* hexagonal Zr4ZnSiC2 (P-6m2): DFT-PBEsol lowest zone-centre optic mode frequency (negative when imaginary) 63.94 cm-1
* In2Ga2AsSbP2 (Pm), at 2 GPa: PET-OMAD-S (machine-learned potential) (remark: without LO-TO splitting) maximum zone-center phonon frequency (no LO-TO splitting) 364 cm-1
* gamma-indium(II) selenide (R3m), at p = 4.5 GPa: PET-OMat-S+D3(BJ) (machine-learned potential) cell volume per atom 26.2 Å3/atom
* hexagonal ThTlInF6 (P-6), -1.5% biaxial strain parallel to (0001): N12 ε∞ (isotropic average) 3.291, directionally averaged long-wavelength refractive index 1.814
* monoclinic K2AsBr5 (C2), lattice fixed to that of K2SbBr5: DFT-r2SCAN ε∞ (isotropic average) 2.794, directionally averaged long-wavelength refractive index 1.671
* rhombohedral ScZnAlO4 (R3m), under uniaxial strain of -3.6% in the [0001] direction: DFT-PBEsol (remark: without LO-TO splitting) maximum zone-center phonon frequency (no LO-TO splitting) 751 cm-1
* tetragonal CaAcGaO4 (I4mm): MACE-MPA-0 (machine-learned potential) E_f -2.85 eV atom⁻¹
* orthorhombic Hg3ZnS2Te2 (Pmm2), -2.4% biaxial strain parallel to (001): DFT-r2SCAN cell volume per atom 28.3 Å3/atom
* cubic Ba2AlNbO6 (barium aluminum niobate) (Fm-3m), under uniaxial strain of +1% in the [111] direction: DFT-r2SCAN ε(0) 29.5
* hexagonal SrZn2Ag3 (P6/mmm): HSEsol near-Fermi-level density of states (DOS, window half-width ≈ 0.2 eV) 0.272 states/eV per atom
* CdGa4P4Se (R3m): DFT-r2SCAN (remark: without LO-TO splitting) maximum zone-center phonon frequency (no LO-TO splitting) 375 cm-1
* rhombohedral Ga5P2As2Sb (R3m): PBEsol0+SOC calculated smallest direct gap 0.998 eV
* orthorhombic Eu2Au4ZnGaIn2 (C222): DFT-PBEsol (remark: doubtful) near-Fermi-level density of states (DOS, window half-width ≈ 0.2 eV) 1.240 states/eV per atom
* monoclinic NaLi3B2F10 (C2/m), (001)-plane biaxial strain: +1%, cell clamped out of plane: DFT-HSE06 lowest zone-centre optic mode frequency (negative when imaginary) -94.94 cm-1
* orthorhombic PbYAgS2Se (Cmcm): PET-OMAD-S (machine-learned potential) (remark: without LO-TO splitting) maximum zone-center phonon frequency (no LO-TO splitting) 267 cm-1
* tetragonal RbAlO2 (rubidium aluminate) (I-42d): rVV10 calculated energy band gap 3.72 eV
* orthorhombic MgZnO2 (Cmmm), +0.75% biaxial strain parallel to (001): r2SCAN0 calculated energy band gap 4.80 eV [measured: Mg0.5Zn0.5O (alloy): band gap 4.5 eV (film, metastable solid solution)]
* tetragonal CdZnO2 (P-4m2): DFT-PBEsol cell volume per atom 13.8 Å3/atom
* La2Pt2Mg (Immm): DFT-r2SCAN E_f -0.99 eV atom⁻¹
* monoclinic CsScSe2 (C2/c): r2SCAN+D3(BJ)-ATM hole conductivity effective mass (directional harmonic mean) 1.463 m_e
* CsCl-type ruthenium monoaluminide, -0.75% biaxial strain parallel to (110): DFT-r2SCAN (remark: without LO-TO splitting) maximum zone-center phonon frequency (no LO-TO splitting) 339 cm-1
* cubic NiAl7 (Fm-3m), lattice fixed to that of TiAl7: vdW-DF-C09 largest atomic spin magnetic moment 0.000 μ_B
* tetragonal BeHg3S4 (I-42m): DFT-PBEsol K0 68 GPa
* tetragonal CdZn4SSe4 (I-4m2): PET-OMat-S (machine-learned potential) cell volume per atom 24.0 Å3/atom